Calculated properties

r2SCAN+rVV10 run on ZrPtAs (P6̄2m, No. 189), spin-restricted finished: ρ_calc = 11.56 g/cm³, cohesive energy (E_coh) = 6.04 eV/atom, DOS(EF) = 0.646 per eV per atom
r2SCAN run on Rb₂PtO₂ (Immm, No. 71) finished: ρ_calc = 7.27 g/cm³, energy relative to the most stable decomposition products = 19 meV per atom, cohesive energy (E_coh) = 3.72 eV/atom
PBE run on RbBF₄ (F4̄3m, No. 216) finished: ρ_calc = 1.31 g/cm³, energy relative to the most stable decomposition products = 61 meV per atom, cohesive energy (E_coh) = 4.91 eV/atom
r2SCAN run on Gd₂Au₂In (P4/mbm, No. 127) finished: ρ_calc = 11.39 g/cm³, energy relative to the most stable decomposition products = -12 meV per atom, cohesive energy (E_coh) = 4.31 eV/atom, DOS(EF) = 0.51 per eV per atom
PBE run on Cu2GeSe3 (Pm) finished: ρ_calc = 5.33 g/cm³, energy relative to the most stable decomposition products = 68 meV per atom, cohesive energy (E_coh) = 3.29 eV/atom, DOS(EF) = 0.34 per eV per atom [measured: Cu2GeSe3 (tetragonal): density 5.57 g/cm³ (300 K)]
PBE run on B2 HfRh finished: ρ_calc = 13.31 g/cm³, energy relative to the most stable decomposition products = 51 meV per atom, cohesive energy (E_coh) = 6.89 eV/atom, DOS(EF) = 0.93 per eV per atom
optB86b-vdW run on OH₂Br₂ (P2₁, No. 4) finished: ρ_calc = 3.14 g/cm³, energy relative to the most stable decomposition products = 45 meV per atom
r2SCAN run on Cs₂PdSbP (P2₁/m, No. 11) finished: ρ_calc = 4.86 g/cm³, energy relative to the most stable decomposition products = 26 meV per atom, cohesive energy (E_coh) = 2.90 eV/atom
r2SCAN run on Fe₄O₅ (Cmcm, No. 63) finished: ρ_calc = 5.75 g/cm³, energy relative to the most stable decomposition products = 95 meV per atom, cohesive energy (E_coh) = 5.15 eV/atom, DOS(EF) = 0.23 per eV per atom
PBE run on BaPb (P4/mmm, No. 123) finished: ρ_calc = 7.38 g/cm³, energy relative to the most stable decomposition products = 69 meV per atom, cohesive energy (E_coh) = 2.95 eV/atom, DOS(EF) = 0.46 per eV per atom
r2SCAN run on PbZrO₄ (P4̄2₁m, No. 113) finished: ρ_calc = 8.09 g/cm³, cohesive energy (E_coh) = 5.63 eV/atom
r2SCAN run on MgAl₃ZrN₅ (R3m, No. 160) finished: ρ_calc = 4.04 g/cm³, energy relative to the most stable decomposition products = 75 meV per atom, cohesive energy (E_coh) = 5.76 eV/atom
r2SCAN run on Na₂BaRuO₅ (I4/mcm, No. 140) finished: ρ_calc = 4.31 g/cm³, energy relative to the most stable decomposition products = 226 meV per atom, cohesive energy (E_coh) = 4.36 eV/atom, DOS(EF) = 0.20 per eV per atom
r2SCAN+rVV10 run on Ru₂Ge (Pnma, No. 62) finished: ρ_calc = 11.16 g/cm³, energy relative to the most stable decomposition products = 94 meV per atom, cohesive energy (E_coh) = 5.91 eV/atom, DOS(EF) = 0.78 per eV per atom
PBE run on MnSiB (Pmn2₁, No. 31), spin-restricted finished: ρ_calc = 4.97 g/cm³, cohesive energy (E_coh) = 4.99 eV/atom, DOS(EF) = 0.43 per eV per atom
r2SCAN+rVV10 run on Gd₃Mg₈Bi₈ (R3̄m, No. 166) finished: ρ_calc = 7.08 g/cm³, energy relative to the most stable decomposition products = 9 meV per atom, cohesive energy (E_coh) = 3.06 eV/atom, DOS(EF) = 0.18 per eV per atom
r2SCAN+rVV10 run on TlAu₃Se₂ (P3̄m1, No. 164) finished: ρ_calc = 10.10 g/cm³, cohesive energy (E_coh) = 3.31 eV/atom
r2SCAN+rVV10 run on K₂Ti₆O₁₃ (C2/m, No. 12) finished: ρ_calc = 3.35 g/cm³
r2SCAN+rVV10 run on CsOsTeO₆ (P2/c, No. 13) finished: ρ_calc = 6.90 g/cm³, energy relative to the most stable decomposition products = -27 meV per atom, cohesive energy (E_coh) = 4.62 eV/atom
r2SCAN+rVV10 run on Cs₂Si₂S₅ (R3, No. 146) finished: ρ_calc = 2.81 g/cm³, energy relative to the most stable decomposition products = 46 meV per atom, cohesive energy (E_coh) = 4.11 eV/atom
r2SCAN+rVV10 run on KGaGeS₄ (C2, No. 5) finished: ρ_calc = 2.59 g/cm³, energy relative to the most stable decomposition products = 48 meV per atom, cohesive energy (E_coh) = 3.77 eV/atom
r2SCAN run on L21 ScNi₂Ga finished: ρ_calc = 7.18 g/cm³, energy relative to the most stable decomposition products = 26 meV per atom, cohesive energy (E_coh) = 4.60 eV/atom, DOS(EF) = 0.57 per eV per atom
r2SCAN+rVV10 run on Cu₂Cr₄Te₃Se₃ (P31m, No. 157) finished: ρ_calc = 6.62 g/cm³, energy relative to the most stable decomposition products = 144 meV per atom, cohesive energy (E_coh) = 3.64 eV/atom, DOS(EF) = 0.32 per eV per atom
r2SCAN run on CaPbF₆ (Fm3̄m, No. 225) finished: ρ_calc = 3.74 g/cm³, energy relative to the most stable decomposition products = 8 meV per atom, cohesive energy (E_coh) = 4.17 eV/atom